Simulation summary

La$_{2}$PdSn$_{3}$ in Cm was studied in r2SCAN meta-GGA (remark: doubtful), where its bulk resistivity at room temperature equals 201.3 μΩ-cm.
Hf$_{2}$MoAu in P4/mmm was studied in RPA@r2SCAN, where its enthalpy of formation equals -0.33 eV/atom.